DFT results

| compound | space group | case | functional | remark | result |
|---|---|---|---|---|---|
| LiNi3Cu3Ge | Amm2 | - | MACE-MPA-0 (machine-learned potential) | - | compression modulus 126 GPa |
| MgZnTe2 | R3m | -0.5% uniaxial strain along [11-20] | vdW-DF-cx | - | theoretical E_g (direct) 1.387 eV |
| TiCo | Pm-3m | at 6 GPa | GGA-PBE | doubtful | ⟨v_F⟩ 3.173 10⁵ m/s |
| ReWSe4 | P-6m2 | - | rev-vdW-DF2 | - | volume 20 Å³ per atom |